Calculated properties

MgHfPdZn intermetallic (space group F-43m) / DFT-r2SCAN / g(EF): 0.48 per eV per atom
scandium nickel phosphide Sc3Ni20P6 (space group Fm-3m) / DFT-r2SCAN / g(EF): 0.41 per eV per atom
MgV4GaC2 (space group P-6m2) / DFT-r2SCAN / imaginary part of the interband dielectric function at 0.5 eV: 68 / imaginary part of the interband dielectric function at 0.75 eV: 48 / imaginary part of the interband dielectric function at 1 eV: 38 / imaginary part of the interband dielectric function at 1.25 eV: 23 / imaginary part of the interband dielectric function at 1.5 eV: 17 / imaginary part of the interband dielectric function at 2 eV: 20
YCI (space group C2/m) / r²SCAN+rVV10 / mean atoms-in-molecules (AIM) basin volume for Y: 14.9 Å³ / mean atoms-in-molecules (AIM) basin volume for C: 14.9 Å³ / mean atoms-in-molecules (AIM) basin volume for I: 43.7 Å³
yttrium iridium silicide Y2Ir3Si (space group P63/mmc) / DFT-r2SCAN / average imaginary part of the interband relative permittivity (800–2500 nm): 39
barium iron oxide Ba2Fe3O8 (space group P-1) / r²SCAN+U / elastic stiffness C45: -9.0 GPa / elastic stiffness C46: -2.7 GPa / elastic stiffness C56: 4.0 GPa
dysprosium iron antimonide Dy6FeSb2 (space group P-62m) / r²SCAN+rVV10 / EFG tensor eigenvalue Vzz for Fe: -1.09 ×10²¹ V/m² / quadrupole asymmetry parameter for iron: 0.00 / EFG tensor eigenvalue Vzz for Sb: -2.18 ×10²¹ V/m² / quadrupole asymmetry parameter for antimony: 0.00 / size of the Sb NMR quadrupolar coupling CQ: 28.6 MHz / highest zero-field quadrupole resonance frequency of the Sb nuclei: 8.57 MHz
CaY5Pd6 (space group Immm) / DFT-r2SCAN / plasma frequency: 5.25 eV / Fermi velocity vF (rms): 6.52 ×10⁵ m/s / ρλ: 12.1 ×10⁻¹⁶ Ω m² / minimum plasma frequency: 4.90 eV / largest principal plasma frequency: 5.69 eV / ρλ along the most favorable axis: 10.5 ×10⁻¹⁶ Ω m²
RbK2GdTa2O8 (space group P-3m1) / r²SCAN shifted to the HSE06 gap / refractive index in the long-wavelength limit: 1.76 / high-frequency dielectric constant: 3.08 / index of refraction at 589 nm: 1.78 / Δn (long-wavelength limit): 0.059 / Δn at 589 nm: 0.062 / Abbe coefficient: 43
mercury iron neptunium oxide HgFeNpO6 (space group P42nm) / DFT-HSE06 / largest sphere-integrated Fe moment magnitude: 3.98 Bohr magnetons / largest sphere-integrated O moment magnitude: 0.11 Bohr magnetons
ytterbium palladium boride YbPd3B (space group Pm-3m) / DFT-r2SCAN / absolute value of the spin moment μS at the Yb site (SOC included): 0.25 Bohr magnetons
Y3RhPt2InSn2 (space group Amm2) / DFT-r2SCAN / shear modulus G: 48.4 GPa / modulus of elasticity: 127 GPa / Poisson ratio (ν): 0.32 / density ρ: 9.60 g/cm^3 / B: 114 GPa / elastic anisotropy index Aᵁ: 0.83
Mn2Fe3 intermetallic (space group C2/c) / DFT-r2SCAN / ρλ product along the least favorable axis: 13.4 ×10⁻¹⁶ Ω m² / spin polarization of the current: 83 %
radium copper sulfide RaCuS3 (space group P21) / r²SCAN+rVV10 / E_form: -1.03 eV per atom
Nb12CuSn3 intermetallic (space group Pmmm) / DFT-r2SCAN / imaginary part of the interband dielectric function at 0.5 eV: 120 / imaginary part of the interband dielectric function at 0.75 eV: 74 / imaginary part of the interband dielectric function at 1 eV: 41 / imaginary part of the interband dielectric function at 1.25 eV: 35 / imaginary part of the interband dielectric function at 1.5 eV: 35 / imaginary part of the interband dielectric function at 2 eV: 26
C6H10N6O4 (space group P-1) / r²SCAN+rVV10 / average electron effective mass: 6.10 m_0
Ca3InO (space group Pm-3m) / DFT-r2SCAN / imaginary part of the interband dielectric function at 0.5 eV: 2.7 / imaginary part of the interband dielectric function at 0.75 eV: 1.4 / imaginary part of the interband dielectric function at 1 eV: 0.96 / imaginary part of the interband dielectric function at 1.25 eV: 1.0 / imaginary part of the interband dielectric function at 1.5 eV: 1.8 / imaginary part of the interband dielectric function at 2 eV: 5.0
zirconium osmium palladium antimonide Zr2OsPdSb2 (space group I-42d) / DFT-r2SCAN / electronic band gap at the r2SCAN level without SOC: 1.03 eV
La3CoBi intermetallic (space group Pnma) / r²SCAN+rVV10 / number of 6s electrons per bismuth atom in filled states: 1.6 / normalized first moment of the occupied Bi 6s projected density of states about EF: -10.73 eV / number of 6p electrons per bismuth atom in filled states: 3.7 / normalized first moment of the occupied Bi 6p projected density of states about EF: -2.30 eV
ErBe13 intermetallic (space group Fm-3c) / DFT-r2SCAN / mean net atomic charge of Er from Bader analysis: 1.53 e / mean net atomic charge of Be from Bader analysis: -0.12 e
Na2Tl3AgBr6 (space group C2/m) / r²SCAN+rVV10 / DOS-weighted average of E − E_VBM over occupied Br 4p states: -2.21 eV
indium technetium iodide InTcI6 (space group C2/m) / r²SCAN+rVV10 / conduction-band density-of-states effective mass: 2.3 m_0 / effective density of states in the conduction band at 300 K: 8.9e+19 per cm³ / energy distance to the next-lowest conduction band with the same spin orientation: 0.00 eV / mh: 2.8 m_0 / hole DOS mass mdh: 4.9 m_0 / valence band effective density of states Nv at 300 K: 2.7e+20 per cm³
rubidium silver iron bromide RbAgFe2Br8 (space group P-3) / r²SCAN+U+rVV10 / mean atomic volume: 30.9 A^3/atom
Co2Pd intermetallic (space group P-3m1) / DFT-r2SCAN / E_form: 0.10 eV per atom
Mg6AuGa5 intermetallic (space group Cmmm) / DFT-r2SCAN / elastic stiffness C11: 93.3 GPa / elastic stiffness C12: 24.8 GPa / elastic stiffness C13: 60.6 GPa / elastic stiffness C22: 92.6 GPa / elastic stiffness C23: 59.5 GPa / elastic stiffness C33: 53.2 GPa
Sc3ON2 (space group Immm) / DFT-r2SCAN / optical absorption per unit volume of a small spherical particle in water between 400 and 700 nm: 17 μm²/μm³ / optical absorption per unit volume of a small spherical particle in water between 700 and 1350 nm: 33 μm²/μm³
CuC10N2H6I4Cl2 (space group P-1) / r²SCAN+rVV10 / EFG tensor eigenvalue Vzz for Cu: -4.14 ×10²¹ V/m² / quadrupole asymmetry parameter for copper: 0.06 / size of the Cu NMR quadrupolar coupling CQ: 22.0 MHz / highest zero-field quadrupole resonance frequency of the Cu nuclei: 11.0 MHz / EFG tensor eigenvalue Vzz for N: -5.16 ×10²¹ V/m² / quadrupole asymmetry parameter for nitrogen: 0.20
barium strontium silver oxide Ba2SrAg3O6 (space group P4/mmm) / DFT-r2SCAN / ρλ product along the least favorable axis: 690 ×10⁻¹⁶ Ω m²
lithium niobium fluoride Li2NbF6 (space group P-31m) / DFT-r2SCAN / number of 4d electrons per niobium atom in filled states: 2.5 / DOS-weighted average of E − E_VBM over occupied Nb 4d states: -5.63 eV / number of 2p electrons per fluorine atom in filled states: 5.6 / DOS-weighted average of E − E_VBM over occupied F 2p states: -6.60 eV
BaSbS2F (space group P4/nmm) / DFT-r2SCAN / mean net atomic charge of Ba from Bader analysis: 1.60 e / mean net atomic charge of Sb from Bader analysis: 1.25 e / mean net atomic charge of S from Bader analysis: -1.00 e / mean net atomic charge of F from Bader analysis: -0.84 e
Hf3Au2Zn4 (space group C2/m) / DFT-r2SCAN / number of 5d electrons per hafnium atom in filled states: 3.5 / normalized first moment of the occupied Hf 5d projected density of states about EF: -2.36 eV / number of 5d electrons per gold atom in filled states: 9.5 / normalized first moment of the occupied Au 5d projected density of states about EF: -5.43 eV / number of 3d electrons per zinc atom in filled states: 9.9 / normalized first moment of the occupied Zn 3d projected density of states about EF: -7.53 eV
CaZnGa3 (space group I4mm) / DFT-r2SCAN / mean atoms-in-molecules (AIM) basin volume for Ca: 14.5 Å³ / mean atoms-in-molecules (AIM) basin volume for Zn: 19.0 Å³ / mean atoms-in-molecules (AIM) basin volume for Ga: 20.7 Å³